Computed values

[MACE-MPA-0 (machine-learned potential)] ZrC2 (space group I41/amd) (remark: doubtful: it relaxed to a cell whose proportions differ from the given one's by over 8%): E_form = 1.72 eV/atom
[GGA-PBEsol] SrCaNb2O6 (space group Imm2): E_form = -2.91 eV/atom